Simulation summary

Formula	System	Theory	Remark	Result
SiO$_2$(101) (α-cristobalite, OSiMe3: 2.4 nm⁻², OH: 2.4 nm⁻²)	N atom (in a molecule with no bond to the surface; bonded to 2 C; accepting an H bond from O) of intact adsorbed pyridine, coverage 0.61 per nm²	PBEsol ΔSCF on r2SCAN+rVV10 geometries	its lab check passed, but had no case like this; one of several forms of this termination	N 1s core ionization energy (relative to the vacuum level of the surface with no adsorbate, calibrated using one experimental peak) 404.55 eV
bare TiN(100)	N atom (in C9H24HfN3; bonded to 2 C and Hf, and to Ti of the surface; one of 2 alike) of the adsorbed product of the step Hf(NEtMe)4 → Hf(NEtMe)3* + NEtMe*, coverage 0.86 per nm²	r2SCAN ΔSCF on r2SCAN+rVV10 geometries	its lab check passed, but had no case like this; the product may have lower forms; the hole is probably overscreened in this small cell	BE(N 1s) relative to the Fermi edge with single-line experimental calibration 399.38 eV; N 1s core-level shift with respect to the substrate line 2.16 eV; N 1s final-state shift vs. the substrate line 1.15 eV
half-monolayer (2×1) phase of O in triply coordinated sites on Mo(110)	N atom (bonded to 2 C and Hf, and to Mo of the surface; one of 2 alike) of intact adsorbed HfCp(NMe2)3, coverage 0.89 per nm²	PBEsol ΔSCF on r2SCAN+rVV10 geometries	its lab check passed, but had no case like this; at best metastable, as a reacted form is lower	BE(N 1s) relative to the Fermi edge with single-line experimental calibration 398.31 eV
bare Ru(0001)	N atom (bonded to 3 C, and to Ru of the surface) of intact adsorbed NEt3, coverage 0.99 per nm²	PBEsol ΔSCF on r2SCAN+rVV10 geometries	its lab check passed, but had no case like this	BE(N 1s) relative to the Fermi edge with single-line experimental calibration 399.96 eV